monoclinic ZrO2 [P21/c], Te on O's site, charge -1, spin 1/2, on the O site with 3 Zr at a mean 2.09 Å, about C1 symmetry, nucleus: Zr with 6 O at 2.11 to 2.26 Å and 1 Te at 2.60 Å, with the most spin / r²SCAN on HSE06 geometries (remark: hardly checked against measurements for such a metal; the orbital term is left out, and may be large; the isotropic part lacks core polarization; in a test radical the isotropic part was over 25% off the all-electron value) / b(⁹¹Zr) (axial hf coupling, A∥ = a + 2b) 8.91 MHz